{"formula": "RuNbO4", "sg": "I41md", "xc": "r2SCAN", "reflectance at 450 nm [%]": 31, "reflectance at 550 nm [%]": 29, "reflectance at 633 nm [%]": 31, "reflectance at 650 nm [%]": 31}
{"formula": "Ca2Rh4ZnAs3", "sg": "P-4m2", "xc": "r2SCAN", "reflectance at 450 nm [%]": 50, "reflectance at 550 nm [%]": 53, "reflectance at 633 nm [%]": 58, "reflectance at 650 nm [%]": 58}
{"formula": "BaBi5", "sg": "Cmmm", "xc": "r²SCAN+rVV10", "reflectance at 450 nm [%]": 70, "reflectance at 550 nm [%]": 68, "reflectance at 633 nm [%]": 68, "reflectance at 650 nm [%]": 67}
{"formula": "CaLa2Pd2", "sg": "P4/mbm", "xc": "r2SCAN", "reflectance at 450 nm [%]": 46, "reflectance at 550 nm [%]": 53, "reflectance at 633 nm [%]": 52, "reflectance at 650 nm [%]": 53}
{"formula": "NbMo", "sg": "Pm-3m", "xc": "r2SCAN", "reflectance at 450 nm [%]": 57, "reflectance at 550 nm [%]": 53, "reflectance at 633 nm [%]": 57, "reflectance at 650 nm [%]": 58}
{"formula": "Mg4RuIrGe2", "sg": "P-6m2", "xc": "r2SCAN", "reflectance at 450 nm [%]": 48, "reflectance at 550 nm [%]": 51, "reflectance at 633 nm [%]": 49, "reflectance at 650 nm [%]": 48}
{"formula": "Ir2Zr", "sg": "I4_1/amd", "xc": "r2SCAN", "reflectance at 450 nm [%]": 56, "reflectance at 550 nm [%]": 54, "reflectance at 633 nm [%]": 56, "reflectance at 650 nm [%]": 55}
{"formula": "copper zinc tin selenide", "sg": "I-42m", "xc": "r2SCAN", "reflectance at 450 nm [%]": 25, "reflectance at 550 nm [%]": 26, "reflectance at 633 nm [%]": 25, "reflectance at 650 nm [%]": 25}
{"formula": "B4Mn2Ta", "sg": "Immm", "xc": "r2SCAN", "reflectance at 450 nm [%]": 49, "reflectance at 550 nm [%]": 54, "reflectance at 633 nm [%]": 56, "reflectance at 650 nm [%]": 56}
{"formula": "Ir3V", "sg": "Pm-3m", "xc": "r2SCAN", "reflectance at 450 nm [%]": 71, "reflectance at 550 nm [%]": 66, "reflectance at 633 nm [%]": 66, "reflectance at 650 nm [%]": 67}
{"formula": "CaIrGe2", "sg": "Immm", "xc": "r2SCAN", "reflectance at 450 nm [%]": 38, "reflectance at 550 nm [%]": 44, "reflectance at 633 nm [%]": 49, "reflectance at 650 nm [%]": 50}
{"formula": "Sc2Pt9Ag", "sg": "P4/mmm", "xc": "r2SCAN", "reflectance at 450 nm [%]": 66, "reflectance at 550 nm [%]": 65, "reflectance at 633 nm [%]": 54, "reflectance at 650 nm [%]": 52}
{"formula": "Au3In4La", "sg": "P4/mmm", "xc": "r2SCAN", "reflectance at 450 nm [%]": 62, "reflectance at 550 nm [%]": 59, "reflectance at 633 nm [%]": 60, "reflectance at 650 nm [%]": 60}
{"formula": "Mg4Pd2Zn", "sg": "P4/mmm", "xc": "r2SCAN", "reflectance at 450 nm [%]": 74, "reflectance at 550 nm [%]": 77, "reflectance at 633 nm [%]": 80, "reflectance at 650 nm [%]": 81}
{"formula": "AgLa4Sc", "sg": "P4/mmm", "xc": "r2SCAN", "reflectance at 450 nm [%]": 61, "reflectance at 550 nm [%]": 64, "reflectance at 633 nm [%]": 64, "reflectance at 650 nm [%]": 64}
{"formula": "MgRh2Y", "sg": "P4/mmm", "xc": "r2SCAN", "reflectance at 450 nm [%]": 41, "reflectance at 550 nm [%]": 54, "reflectance at 633 nm [%]": 59, "reflectance at 650 nm [%]": 60}